{"compound": "Sn on Ga's site with added H near the interface of amorphous Al2O3 on amorphous InGaZnO4", "system": "2.5 Å into the amorphous InGaZnO4 from interface 2", "method": "HISS", "remark": "one site in one model; includes a wider rearrangement of the stack; not checked against measurements", "binding energy (positive if bound) relative to a free H atom (charge +1 before and after) [eV]": 1.25, "binding energy (positive if bound) relative to a free H atom (Fermi level at the CBM of amorphous InGaZnO4) [eV]": 2.46}